Simulation summary

crystal	case	functional	nearest-neighbour Na–Se distance, charge state +1 [Å]
antimonselite (Sb<sub>2</sub>Se<sub>3</sub>)	Na<sub>i</sub>	HSE06	2.88